| compound | case | method | remark | result |
|---|---|---|---|---|
| reaction Cu(hfac)(cod)* → Cu(cod)* + hfac* on Al-terminated θ-CuAl2(001) precovered with 13.7 H per nm² | 1.83 nm² cell, cod: 1,5-cyclooctadiene, hfac: hexafluoroacetylacetonate | harmonic transition-state theory on rev-vdW-DF2 | this method missed its lab check on clean surfaces' barriers; the surface itself rearranges; the layer rearranges into a higher form than its reference, and a lower one may exist; an adsorbed state may be short-lived; it may split as it lands; the barrier may be too high, as the path starts above the reactants' lowest state; the saddle has no imaginary mode on a rigid slab; may include a further rebuilding of the surface; may be too fast, as any rise to the separated fragments isn't counted | log10 of the forward rate constant in s⁻¹ at 200 °C 6.3; log10 of the forward rate constant in s⁻¹ at 300 °C 7.3; log10 of the forward rate constant in s⁻¹ at 400 °C 8.0 |
| the reaction Ni(CH2CHCH2)2* → Ni(CH2CHCH2)* + CH2CHCH2* on Si-terminated NiSi2(111) precovered with 5.2 CH2CHCH2 per nm² | 1.15 nm² cell | harmonic transition-state theory on r2SCAN+rVV10//rev-vdW-DF2 | the same calculation in rev-vdW-DF2 missed its lab check on clean surfaces' barriers; the surface itself rearranges; it may split as it lands; the layer has a lower arrangement that the search missed; the layer rearranges into a higher form than its reference, and a lower one may exist; the search may have missed a lower arrangement of the layer; may be too fast, as any rise to the separated fragments isn't counted | log10 of the forward rate constant in s⁻¹ at 200 °C 3.2; log10 of the forward rate constant in s⁻¹ at 300 °C 4.4; log10 of the forward rate constant in s⁻¹ at 400 °C 5.2 |
| reaction Al(CH3CH(CH2)CH3)2(acac)* → Al(CH3CH(CH2)CH3)2* + acac* on Al/Cu-terminated η2-CuAl(001) (axes b < c < a) | acac: acetylacetonate | harmonic transition-state theory on rev-vdW-DF2 | this method missed its lab check on barriers; only an estimate, as no saddle converged | log10 of the forward rate constant in s⁻¹ at 200 °C -2.1; log10 of the forward rate constant in s⁻¹ at 300 °C 0.7; log10 of the forward rate constant in s⁻¹ at 400 °C 2.7; base-10 logarithm of the per-site reverse rate constant in s⁻¹ at 300 °C and unit coverages 5.5; log10 of the fraction of gas-phase collisions with the surface that lead to reaction at 300 °C 0.0 |
| the reaction Ru(C2H5)Cp(CO)2* → Ru(CH3CH)Cp(CO)2* + H* on Ru(10-15) precovered with 8.9 NH per nm² | 1.69 nm² cell | harmonic transition-state theory on optB88-vdW//rev-vdW-DF2 | the same calculation in rev-vdW-DF2 missed its lab check on clean surfaces' barriers; may be too fast, as any rise to the separated fragments isn't counted | log10 of the forward rate constant in s⁻¹ at 200 °C 11.5; log10 of the forward rate constant in s⁻¹ at 300 °C 11.7; log10 of the forward rate constant in s⁻¹ at 400 °C 11.9; log₁₀ of the reaction probability per gas-surface collision at 300 °C, without blocking by the layer 0.0 |